Formula  Space group  System  Method  Result
PdSe2 (palladium selenide)  Pa-3, cubic  -  rVV10+SOC  DOS within ~0.4 eV of E_F 0.602 states/eV per atom
BaHfS3  R-3c  (10-10) surface, 8.1 Å film  HSEsol  calculated band gap 2.76 eV
Ba2RhNi2 intermetallic  R-3m, rhombohedral  -  PBEsol  DOS within ~0.2 eV of E_F 0.807 states/eV per atom; elastic stiffness coefficient c11 114.2 GPa; elastic stiffness coefficient c12 42.66 GPa; elastic stiffness coefficient c13 1.87 GPa; elastic stiffness coefficient c33 30.27 GPa; elastic stiffness coefficient c44 -1.33 GPa
Pd2AuZn3 intermetallic  P4/mmm, tetragonal  neutral gold antisite on the palladium site, 24 atoms/cell  r2SCAN+SOC  DOS within ~0.4 eV of E_F 0.299 states/eV per atom